* FeNbSe4 (P-6m2): rev-vdW-DF2 ρ_calc 6.343 g/cm3, mean NN distance 2.509 Å, lattice parameter along the a axis 3.389 Å, length of lattice vector c 12.23 Å, ⟨dNN⟩ (Nb site, 6-fold coordination) 2.594 Å
* Zn2GeSiN4 (P21), +0.5% biaxial strain in the (001) plane: HSE06@PBE computed VBM–CBM gap 4.3 eV